binary-encounter-Bethe (BEB) theory on G0W0 levels//ωB97X-D3(BJ) gives gaseous PH(NHMe)2 (name: bis(methylamino)phosphine) (remark: not checked against measurements) a Maxwellian electron-impact ionization rate coefficient at Te = 2 eV of 5.8e-16 m³/s, a Maxwellian electron-impact ionization rate coefficient at Te = 3 eV of 4e-15 m³/s, a Maxwellian electron-impact ionization rate coefficient at Te = 5 eV of 2.3e-14 m³/s and a Maxwellian electron-impact ionization rate coefficient at Te = 10 eV of 1.1e-13 m³/s.

binary-encounter-Bethe (BEB) theory on Hartree-Fock orbitals with an ωB97M-V threshold gives gaseous RuO3F (name: fluorotrioxoruthenium) (remark: not checked against measurements; its ionization threshold is unsure) a Maxwellian electron-impact ionization rate coefficient at Te = 2 eV of 5.1e-17 m³/s, a Maxwellian electron-impact ionization rate coefficient at Te = 3 eV of 5.6e-16 m³/s and a Maxwellian electron-impact ionization rate coefficient at Te = 5 eV of 5.1e-15 m³/s.

binary-encounter-Bethe (BEB) theory on G0W0 levels//ωB97X-D3(BJ) gives gaseous GaCl2(OSiMe3) (name: dichloro(trimethylsiloxo)gallium) (remark: not checked against measurements) a Maxwellian electron-impact ionization rate coefficient at Te = 2 eV of 3.6e-16 m³/s, a Maxwellian electron-impact ionization rate coefficient at Te = 3 eV of 3.6e-15 m³/s, a Maxwellian electron-impact ionization rate coefficient at Te = 5 eV of 2.7e-14 m³/s and a Maxwellian electron-impact ionization rate coefficient at Te = 10 eV of 1.5e-13 m³/s.

binary-encounter-Bethe (BEB) theory on G0W0 levels//ωB97X-D3(BJ) predicts that gaseous Te(NEtMe)2 (name: bis(ethylmethylamido)tellurium) (remark: not checked against measurements) has a Maxwellian electron-impact ionization rate coefficient at Te = 2 eV of 1.5e-15 m³/s, a Maxwellian electron-impact ionization rate coefficient at Te = 3 eV of 9.2e-15 m³/s, a Maxwellian electron-impact ionization rate coefficient at Te = 5 eV of 4.9e-14 m³/s and a Maxwellian electron-impact ionization rate coefficient at Te = 10 eV of 2.2e-13 m³/s.

binary-encounter-Bethe (BEB) theory on G0W0 levels//ωB97X-D3(BJ) predicts that gaseous Mo(CO)5(SMe2) (name: pentacarbonyl(dimethyl sulfide)molybdenum) (remark: not checked against measurements) has a Maxwellian electron-impact ionization rate coefficient at Te = 2 eV of 1.6e-15 m³/s, a Maxwellian electron-impact ionization rate coefficient at Te = 3 eV of 8.8e-15 m³/s, a Maxwellian electron-impact ionization rate coefficient at Te = 5 eV of 4.6e-14 m³/s and a Maxwellian electron-impact ionization rate coefficient at Te = 10 eV of 2.2e-13 m³/s.

binary-encounter-Bethe (BEB) theory on G0W0 levels//ωB97X-D3(BJ) predicts that gaseous TiCl2Br (name: bromodichlorotitanium) (remark: not checked against measurements) has a Maxwellian electron-impact ionization rate coefficient at Te = 2 eV of 3.1e-16 m³/s, a Maxwellian electron-impact ionization rate coefficient at Te = 3 eV of 2.9e-15 m³/s, a Maxwellian electron-impact ionization rate coefficient at Te = 5 eV of 2e-14 m³/s and a Maxwellian electron-impact ionization rate coefficient at Te = 10 eV of 1.1e-13 m³/s.

binary-encounter-Bethe (BEB) theory on G0W0 levels//ωB97X-D3(BJ) predicts that gaseous Sn(O)Me2 (name: dimethyloxotin) (remark: not checked against measurements) has a Maxwellian electron-impact ionization rate coefficient at Te = 2 eV of 4.5e-16 m³/s, a Maxwellian electron-impact ionization rate coefficient at Te = 3 eV of 3.2e-15 m³/s, a Maxwellian electron-impact ionization rate coefficient at Te = 5 eV of 1.9e-14 m³/s and a Maxwellian electron-impact ionization rate coefficient at Te = 10 eV of 9.3e-14 m³/s.

binary-encounter-Bethe (BEB) theory on G0W0 levels//ωB97X-D3(BJ) gives gaseous YCp2H (name: bis(cyclopentadienyl)hydridoyttrium) (remark: not checked against measurements) a Maxwellian electron-impact ionization rate coefficient at Te = 2 eV of 1.6e-15 m³/s, a Maxwellian electron-impact ionization rate coefficient at Te = 3 eV of 9.9e-15 m³/s, a Maxwellian electron-impact ionization rate coefficient at Te = 5 eV of 5.2e-14 m³/s and a Maxwellian electron-impact ionization rate coefficient at Te = 10 eV of 2.3e-13 m³/s.

binary-encounter-Bethe (BEB) theory on G0W0 levels//ωB97X-D3(BJ) gives gaseous SiH2(AsH3) (name: (arsine)dihydridosilicon) (remark: not checked against measurements) a Maxwellian electron-impact ionization rate coefficient at Te = 2 eV of 8.2e-16 m³/s, a Maxwellian electron-impact ionization rate coefficient at Te = 3 eV of 4.8e-15 m³/s, a Maxwellian electron-impact ionization rate coefficient at Te = 5 eV of 2.4e-14 m³/s and a Maxwellian electron-impact ionization rate coefficient at Te = 10 eV of 9.9e-14 m³/s.

binary-encounter-Bethe (BEB) theory on G0W0 levels//ωB97X-D3(BJ) predicts that gaseous SnF2Br2 (name: dibromodifluorotin) (remark: not checked against measurements) has a Maxwellian electron-impact ionization rate coefficient at Te = 2 eV of 1.8e-16 m³/s, a Maxwellian electron-impact ionization rate coefficient at Te = 3 eV of 1.9e-15 m³/s, a Maxwellian electron-impact ionization rate coefficient at Te = 5 eV of 1.5e-14 m³/s and a Maxwellian electron-impact ionization rate coefficient at Te = 10 eV of 8.4e-14 m³/s.

binary-encounter-Bethe (BEB) theory on G0W0 levels//ωB97X-D3(BJ) gives gaseous Rh(MeCp) (name: (methylcyclopentadienyl)rhodium) (remark: not checked against measurements) a Maxwellian electron-impact ionization rate coefficient at Te = 2 eV of 2.2e-15 m³/s, a Maxwellian electron-impact ionization rate coefficient at Te = 3 eV of 1.1e-14 m³/s, a Maxwellian electron-impact ionization rate coefficient at Te = 5 eV of 5e-14 m³/s and a Maxwellian electron-impact ionization rate coefficient at Te = 10 eV of 2e-13 m³/s.

binary-encounter-Bethe (BEB) theory on Hartree-Fock orbitals with an ωB97M-V threshold predicts that gaseous V(NMe2)2 (name: bis(dimethylamido)vanadium) (remark: not checked against measurements) has a Maxwellian electron-impact ionization rate coefficient at Te = 2 eV of 9.5e-16 m³/s.

binary-encounter-Bethe (BEB) theory on G0W0 levels//ωB97X-D3(BJ) predicts that gaseous CHF2CHF (name: 1,2,2-trifluoroethyl radical) (remark: not checked against measurements) has a Maxwellian electron-impact ionization rate coefficient at Te = 2 eV of 5.7e-17 m³/s, a Maxwellian electron-impact ionization rate coefficient at Te = 3 eV of 5.7e-16 m³/s, a Maxwellian electron-impact ionization rate coefficient at Te = 5 eV of 4.9e-15 m³/s and a Maxwellian electron-impact ionization rate coefficient at Te = 10 eV of 3.4e-14 m³/s.

binary-encounter-Bethe (BEB) theory on G0W0 levels//ωB97X-D3(BJ) predicts that gaseous Pd(NH2)(acac) (name: (acetylacetonato)(amido)palladium) (remark: not checked against measurements) has a Maxwellian electron-impact ionization rate coefficient at Te = 2 eV of 8.9e-16 m³/s, a Maxwellian electron-impact ionization rate coefficient at Te = 3 eV of 6.2e-15 m³/s, a Maxwellian electron-impact ionization rate coefficient at Te = 5 eV of 3.6e-14 m³/s and a Maxwellian electron-impact ionization rate coefficient at Te = 10 eV of 1.8e-13 m³/s.

binary-encounter-Bethe (BEB) theory on G0W0 levels//ωB97X-D3(BJ) predicts that gaseous InMe2(NHtBu) (name: (tert-butylamido)dimethylindium) (remark: not checked against measurements) has a Maxwellian electron-impact ionization rate coefficient at Te = 2 eV of 8.1e-16 m³/s, a Maxwellian electron-impact ionization rate coefficient at Te = 3 eV of 5.9e-15 m³/s, a Maxwellian electron-impact ionization rate coefficient at Te = 5 eV of 3.6e-14 m³/s and a Maxwellian electron-impact ionization rate coefficient at Te = 10 eV of 1.8e-13 m³/s.

binary-encounter-Bethe (BEB) theory on G0W0 levels//ωB97X-D3(BJ) gives gaseous GeEtCl2 (name: dichloro(ethyl)germanium) (remark: not checked against measurements) a Maxwellian electron-impact ionization rate coefficient at Te = 2 eV of 4e-16 m³/s, a Maxwellian electron-impact ionization rate coefficient at Te = 3 eV of 3.4e-15 m³/s, a Maxwellian electron-impact ionization rate coefficient at Te = 5 eV of 2.3e-14 m³/s and a Maxwellian electron-impact ionization rate coefficient at Te = 10 eV of 1.2e-13 m³/s.

binary-encounter-Bethe (BEB) theory on G0W0 levels//ωB97X-D3(BJ) predicts that gaseous RhCp(CO)(PH3) (name: carbonyl(cyclopentadienyl)(phosphine)rhodium) (remark: not checked against measurements) has a Maxwellian electron-impact ionization rate coefficient at Te = 2 eV of 1.7e-15 m³/s, a Maxwellian electron-impact ionization rate coefficient at Te = 3 eV of 9.6e-15 m³/s, a Maxwellian electron-impact ionization rate coefficient at Te = 5 eV of 4.8e-14 m³/s and a Maxwellian electron-impact ionization rate coefficient at Te = 10 eV of 2.1e-13 m³/s.

binary-encounter-Bethe (BEB) theory on G0W0 levels//ωB97X-D3(BJ) predicts that gaseous CdMe (name: methylcadmium) (remark: not checked against measurements) has a Maxwellian electron-impact ionization rate coefficient at Te = 2 eV of 7.4e-16 m³/s, a Maxwellian electron-impact ionization rate coefficient at Te = 3 eV of 3.7e-15 m³/s, a Maxwellian electron-impact ionization rate coefficient at Te = 5 eV of 1.7e-14 m³/s and a Maxwellian electron-impact ionization rate coefficient at Te = 10 eV of 7e-14 m³/s.

binary-encounter-Bethe (BEB) theory on G0W0 levels//ωB97X-D3(BJ) gives gaseous ZnMe(OAc) (name: (acetato)(methyl)zinc) (remark: not checked against measurements) a Maxwellian electron-impact ionization rate coefficient at Te = 2 eV of 2e-16 m³/s, a Maxwellian electron-impact ionization rate coefficient at Te = 3 eV of 1.9e-15 m³/s, a Maxwellian electron-impact ionization rate coefficient at Te = 5 eV of 1.4e-14 m³/s and a Maxwellian electron-impact ionization rate coefficient at Te = 10 eV of 7.9e-14 m³/s.

binary-encounter-Bethe (BEB) theory on G0W0 levels//ωB97X-D3(BJ) gives gaseous SiCl(OMe)2 (name: chlorodimethoxosilicon) (remark: not checked against measurements) a Maxwellian electron-impact ionization rate coefficient at Te = 2 eV of 3.4e-16 m³/s, a Maxwellian electron-impact ionization rate coefficient at Te = 3 eV of 2.8e-15 m³/s, a Maxwellian electron-impact ionization rate coefficient at Te = 5 eV of 1.9e-14 m³/s and a Maxwellian electron-impact ionization rate coefficient at Te = 10 eV of 1e-13 m³/s.

binary-encounter-Bethe (BEB) theory on G0W0 levels//ωB97X-D3(BJ) gives gaseous YCl3(NH3) (name: amminetrichloroyttrium) (remark: not checked against measurements) a Maxwellian electron-impact ionization rate coefficient at Te = 2 eV of 4.4e-16 m³/s, a Maxwellian electron-impact ionization rate coefficient at Te = 3 eV of 4e-15 m³/s, a Maxwellian electron-impact ionization rate coefficient at Te = 5 eV of 2.7e-14 m³/s and a Maxwellian electron-impact ionization rate coefficient at Te = 10 eV of 1.3e-13 m³/s.

binary-encounter-Bethe (BEB) theory on G0W0 levels//ωB97X-D3(BJ) gives gaseous InH2(NH3) (name: amminedihydridoindium) (remark: not checked against measurements) a Maxwellian electron-impact ionization rate coefficient at Te = 2 eV of 1.1e-15 m³/s, a Maxwellian electron-impact ionization rate coefficient at Te = 3 eV of 5.2e-15 m³/s, a Maxwellian electron-impact ionization rate coefficient at Te = 5 eV of 2.2e-14 m³/s and a Maxwellian electron-impact ionization rate coefficient at Te = 10 eV of 8.2e-14 m³/s.

binary-encounter-Bethe (BEB) theory on G0W0 levels//ωB97X-D3(BJ) predicts that gaseous NS (name: nitrogen monosulfide) (remark: not checked against measurements) has a Maxwellian electron-impact ionization rate coefficient at Te = 2 eV of 1.3e-16 m³/s, a Maxwellian electron-impact ionization rate coefficient at Te = 3 eV of 1e-15 m³/s, a Maxwellian electron-impact ionization rate coefficient at Te = 5 eV of 6.5e-15 m³/s and a Maxwellian electron-impact ionization rate coefficient at Te = 10 eV of 3.4e-14 m³/s.

binary-encounter-Bethe (BEB) theory on G0W0 levels//ωB97X-D3(BJ) predicts that gaseous CoI (name: cobalt monoiodide) (remark: not checked against measurements) has a Maxwellian electron-impact ionization rate coefficient at Te = 2 eV of 6.1e-16 m³/s, a Maxwellian electron-impact ionization rate coefficient at Te = 3 eV of 3.7e-15 m³/s, a Maxwellian electron-impact ionization rate coefficient at Te = 5 eV of 1.9e-14 m³/s and a Maxwellian electron-impact ionization rate coefficient at Te = 10 eV of 7.6e-14 m³/s.

binary-encounter-Bethe (BEB) theory on G0W0 levels//ωB97X-D3(BJ) gives gaseous AuCl (name: gold monochloride) (remark: not checked against measurements) a Maxwellian electron-impact ionization rate coefficient at Te = 2 eV of 3e-16 m³/s, a Maxwellian electron-impact ionization rate coefficient at Te = 3 eV of 2.5e-15 m³/s, a Maxwellian electron-impact ionization rate coefficient at Te = 5 eV of 1.6e-14 m³/s and a Maxwellian electron-impact ionization rate coefficient at Te = 10 eV of 7.8e-14 m³/s.

binary-encounter-Bethe (BEB) theory on G0W0 levels//ωB97X-D3(BJ) gives gaseous RhH(chd) (name: (1,3-cyclohexadiene)hydridorhodium) (remark: not checked against measurements) a Maxwellian electron-impact ionization rate coefficient at Te = 2 eV of 1.5e-15 m³/s, a Maxwellian electron-impact ionization rate coefficient at Te = 3 eV of 8.8e-15 m³/s, a Maxwellian electron-impact ionization rate coefficient at Te = 5 eV of 4.4e-14 m³/s and a Maxwellian electron-impact ionization rate coefficient at Te = 10 eV of 1.9e-13 m³/s.

binary-encounter-Bethe (BEB) theory on G0W0 levels//ωB97X-D3(BJ) gives gaseous SiF3(NHMe) (name: trifluoro(methylamino)silane) (remark: not checked against measurements) a Maxwellian electron-impact ionization rate coefficient at Te = 2 eV of 8.8e-17 m³/s, a Maxwellian electron-impact ionization rate coefficient at Te = 3 eV of 9.1e-16 m³/s, a Maxwellian electron-impact ionization rate coefficient at Te = 5 eV of 7.8e-15 m³/s and a Maxwellian electron-impact ionization rate coefficient at Te = 10 eV of 5.3e-14 m³/s.

binary-encounter-Bethe (BEB) theory on G0W0 levels//ωB97X-D3(BJ) predicts that gaseous TiOCl2 (name: dichlorooxotitanium) (remark: not checked against measurements) has a Maxwellian electron-impact ionization rate coefficient at Te = 2 eV of 1.6e-16 m³/s, a Maxwellian electron-impact ionization rate coefficient at Te = 3 eV of 1.8e-15 m³/s, a Maxwellian electron-impact ionization rate coefficient at Te = 5 eV of 1.4e-14 m³/s and a Maxwellian electron-impact ionization rate coefficient at Te = 10 eV of 7.6e-14 m³/s.

binary-encounter-Bethe (BEB) theory on G0W0 levels//ωB97X-D3(BJ) gives gaseous Mo(PhEt) (name: (ethylbenzene)molybdenum) (remark: not checked against measurements) a Maxwellian electron-impact ionization rate coefficient at Te = 2 eV of 4.8e-15 m³/s, a Maxwellian electron-impact ionization rate coefficient at Te = 3 eV of 2e-14 m³/s, a Maxwellian electron-impact ionization rate coefficient at Te = 5 eV of 7.7e-14 m³/s and a Maxwellian electron-impact ionization rate coefficient at Te = 10 eV of 2.8e-13 m³/s.

binary-encounter-Bethe (BEB) theory on G0W0 levels//ωB97X-D3(BJ) predicts that gaseous NbO(OH)2 (name: dihydroxooxoniobium) (remark: not checked against measurements) has a Maxwellian electron-impact ionization rate coefficient at Te = 2 eV of 3.3e-16 m³/s, a Maxwellian electron-impact ionization rate coefficient at Te = 3 eV of 2.3e-15 m³/s, a Maxwellian electron-impact ionization rate coefficient at Te = 5 eV of 1.4e-14 m³/s and a Maxwellian electron-impact ionization rate coefficient at Te = 10 eV of 7.1e-14 m³/s.

binary-encounter-Bethe (BEB) theory on G0W0 levels//ωB97X-D3(BJ) predicts that gaseous CrCpF (name: (cyclopentadienyl)fluorochromium) (remark: not checked against measurements) has a Maxwellian electron-impact ionization rate coefficient at Te = 2 eV of 5.4e-16 m³/s, a Maxwellian electron-impact ionization rate coefficient at Te = 3 eV of 3.7e-15 m³/s, a Maxwellian electron-impact ionization rate coefficient at Te = 5 eV of 2.2e-14 m³/s and a Maxwellian electron-impact ionization rate coefficient at Te = 10 eV of 1.1e-13 m³/s.

binary-encounter-Bethe (BEB) theory on G0W0 levels//ωB97X-D3(BJ) predicts that gaseous TiCp(OH)3 (name: (cyclopentadienyl)trihydroxotitanium) (remark: not checked against measurements) has a Maxwellian electron-impact ionization rate coefficient at Te = 2 eV of 5.6e-16 m³/s, a Maxwellian electron-impact ionization rate coefficient at Te = 3 eV of 4.4e-15 m³/s, a Maxwellian electron-impact ionization rate coefficient at Te = 5 eV of 2.8e-14 m³/s and a Maxwellian electron-impact ionization rate coefficient at Te = 10 eV of 1.5e-13 m³/s.